crystal & symmetry & theory & energy of formation [eV/atom] \\
\hline
BaVSi$_{3}$O$_{9}$ & Cc & r²SCAN+U & -3.07 \\